Computed values

Mo at the Σ7 (321)[-111] symmetric tilt grain boundary in fcc Ir, one solute atom per 0.83 nm²; RPBE (remark: the same calculation in r2SCAN missed its lab check); minimum segregation energy over all sites, relative to a substitutional site in bulk Ir (negative if bound) -0.01 eV
InGaZnO4:W (R3m) at a doping concentration of 4.9×10²⁰ cm⁻³ (4% of In replaced), Ga/Zn layer-ordered crystal, charge-neutral dopants repeated periodically, cell at the pristine-host r2SCAN lattice, dopant site 3m, spin-orbit omitted; TASK on r2SCAN geometries (remark: the same calculation in HSE06 missed its lab check; dopant states pin the Fermi level, so the carrier count is an estimate); E_F relative to the VB edge 3.050 eV; absorption-edge blueshift 0.383 eV; m*_e,opt 0.328 m_0; unscreened plasma frequency 0.800 eV